formula	symmetry	case	theory	remark	result
PtMg2	P6222	-2% biaxial strain in the (10-10) plane	PET-OMat-S (machine-learned potential)	-	strain energy 7.460 meV per atom; half-trace of the in-plane stress tensor (compression negative) -3.201 GPa
ordered Sc0.6In0.4N	I4/mmm	-3% biaxial strain in the (001) plane	PET-OMat-S (machine-learned potential)	-	strain energy 25.46 meV per atom; half-trace of the in-plane stress tensor (compression negative) -12.03 GPa
AsNbO4	Pmn21	+2.4% uniaxial strain along [001]	MACE-MPA-0+D3(BJ) (machine-learned potential)	-	strain energy 0.612 meV per atom; stress along the uniaxial loading direction (positive for tension) 0.488 GPa
YGdBr6	-	2D sheet, -1% biaxial strain in its plane	MACE-MPA-0+D3(BJ) (machine-learned potential)	-	strain energy 0.612 meV per atom; average in-plane stress (tensile positive) -0.176 N/m
WTiO5	Pmn21	-0.5% biaxial strain in the (001) plane	PBE	-	strain energy 0.453 meV per atom; half-trace of the in-plane stress tensor (compression negative) -1.114 GPa
In4GaP3As2	R3m	-1.2% biaxial strain in the (0001) plane	PBE+D3	-	strain energy 2.965 meV per atom; half-trace of the in-plane stress tensor (compression negative) -1.526 GPa
AgTi2	I4/mmm	-1% biaxial strain in the (001) plane	EAM (force field)	-	strain energy 1.040 meV per atom; half-trace of the in-plane stress tensor (compression negative) -0.968 GPa
AlTa3C2	P63/mmc	+3% uniaxial strain along [0001], other dimensions held	LDA	doubtful	strain energy 13.68 meV per atom
GaIn2ScN4	Cm	-1.5% biaxial strain in the (001) plane	SevenNet-0 (machine-learned potential)	-	strain energy 4.185 meV per atom; half-trace of the in-plane stress tensor (compression negative) -3.126 GPa
AlCsSeTe	Fmmm	+3% uniaxial strain along [010], other dimensions held	optB88-vdW	-	strain energy 2.861 meV per atom; stress along the uniaxial loading direction (positive for tension) 0.851 GPa
InPtLaSi2	Pmm2	+2% uniaxial strain along [100]	LDA	doubtful: it includes the strain energy of another functional's geometry	strain energy 5.513 meV per atom
ordered Sn0.5Si0.5O2	Cmmm	-1.5% biaxial strain in the (100) plane	PBE	-	strain energy 7.235 meV per atom; half-trace of the in-plane stress tensor (compression negative) -7.753 GPa
La3Sc	Imm2	-2.4% uniaxial strain along [010]	MACE-MPA-0 (machine-learned potential)	-	strain energy 3.919 meV per atom; stress along the uniaxial loading direction (positive for tension) -1.560 GPa
ZB gallium(III) arsenide	-	+2% biaxial strain in the (110) plane	MACE-MPA-0 (machine-learned potential)	-	strain energy 7.277 meV per atom; half-trace of the in-plane stress tensor (compression negative) 2.385 GPa
PbSnSe2	R-3m	+3.6% uniaxial strain along [11-20]	r²SCAN+rVV10	-	strain energy 6.533 meV per atom; stress along the uniaxial loading direction (positive for tension) 2.102 GPa
Hg4GeS6	Cc	-1.5% biaxial strain in the (001) plane	PET-OMAD-S+D3(BJ) (machine-learned potential)	-	strain energy 2.500 meV per atom; half-trace of the in-plane stress tensor (compression negative) -1.219 GPa